Calculated properties

Formula, Symmetry, Case, Method, Cleavage energy [J/m^2]
SnGeSSe, Pmc21, "sheet, 2 layers", rev-vdW-DF2, 0.54
ordered In0.5Ga0.5S0.5Se0.5, P3m1, "ultrathin sheet, 3-layer", PBE+D3(BJ), 0.30